- C at the Σ3(111)[1-10] coherent twin boundary in fcc Ir, interstitial occupancy, solute areal density of 3.12×10¹⁴ cm⁻²: PBEsol + Landauer transport (remark: the same calculation in r2SCAN missed its lab check on pure metals' clean boundaries; the solute hardly binds there; the solute's site lies off the boundary plane; may not be converged) change in specific resistance relative to the clean grain boundary 0.0952 fΩ m², area-specific resistance 0.192 fΩ m², 1 − T̄ (T̄ = mean electron transmission probability) 26.8 %, G/A (Landauer) 1.401 ×10¹⁵ S/m²